Computed values

delta-hafnium nitride, +1% [001] uniaxial strain by DFT-PBEsol => ρ_calc 13.92 g/cc, nearest-neighbor distance averaged over all atoms 2.247 Å, shortest bond length from N to its first coordination sphere 2.247 Å, maximum distance from N to its first-shell neighbors 2.273 Å, average transverse strain -0.151 %; vs lab value: unstrained HfN (cubic, Fm-3m): density = 13.84 g/cm³ (theoretical)
cubic strontium fluoride (Fm-3m, cubic), (001) in-plane biaxial strain of -1.6% by DFT-PBEsol => ρ_calc 4.436 g/cc, nearest-neighbor distance averaged over all atoms 2.481 Å, shortest bond length from Sr to its first coordination sphere 2.481 Å, maximum distance from Sr to its first-shell neighbors 2.481 Å, strain perpendicular to the (001) plane 1.247 %; vs lab value: unstrained SrF2 (Fm-3m): density = 4.24 g/cm³ (293 K)